{"compound": "ZnCdGeO4", "space_group": "Cmcm", "system": "neutral Zn-on-Cd antisite, 28-atom supercell", "method": "r²SCAN", "calculated largest spacing between adjacent energy levels near the Fermi level [eV]": 1.864, "calculated energy of the lowest unoccupied state relative to the highest occupied state [eV]": 1.864}
{"compound": "MgZn4S3Te2", "space_group": "Cm", "system": "neutral Te vacancy (next to 3 Mg and 1 Zn), 30-atom cell", "method": "GW (G0W0 from r²SCAN)", "calculated largest spacing between adjacent energy levels near the Fermi level [eV]": 1.207, "calculated energy of the lowest unoccupied state relative to the highest occupied state [eV]": 1.207}
{"compound": "ordered InP0.5As0.5", "space_group": "R3m", "method": "HSE", "calculated largest spacing between adjacent energy levels near the Fermi level [eV]": 0.759, "calculated energy of the lowest unoccupied state relative to the highest occupied state [eV]": 0.759}
{"compound": "Al2In2NP3", "space_group": "P3m1", "system": "neutral vacant In site (next to 3 N and 1 P), 32-atom supercell", "method": "HSE", "remark": "doubtful: the moment doesn't fit the electron count, so bands are partly filled on this k-mesh", "calculated largest spacing between adjacent energy levels near the Fermi level [eV]": 0.956, "calculated energy of the lowest unoccupied state relative to the highest occupied state [eV]": 0.000, "M_tot per cell [Bohr magnetons]": 2, "largest atomic spin magnetic moment [Bohr magnetons]": 0.612}
{"compound": "6H-Ta2Ba4O9", "space_group": "P63/m", "method": "SCAN", "calculated largest spacing between adjacent energy levels near the Fermi level [eV]": 4.526, "calculated energy of the lowest unoccupied state relative to the highest occupied state [eV]": 4.526}
{"compound": "NbHf2TiO8", "space_group": "Cmmm", "system": "neutral Li interstitial, 24-atom supercell", "method": "r²SCANh", "calculated largest spacing between adjacent energy levels near the Fermi level [eV]": 2.568, "calculated energy of the lowest unoccupied state relative to the highest occupied state [eV]": 0.000, "M_tot per cell [Bohr magnetons]": 3, "largest atomic spin magnetic moment [Bohr magnetons]": 0.576}
{"compound": "KClF6", "space_group": "R-3", "system": "Se substituting for Cl, 1 in 4", "method": "HSE", "remark": "doubtful", "calculated largest spacing between adjacent energy levels near the Fermi level [eV]": 1.955}
{"compound": "AlIn5Sb6", "space_group": "P-4m2", "method": "HSE", "calculated largest spacing between adjacent energy levels near the Fermi level [eV]": 0.567, "calculated energy of the lowest unoccupied state relative to the highest occupied state [eV]": 0.567}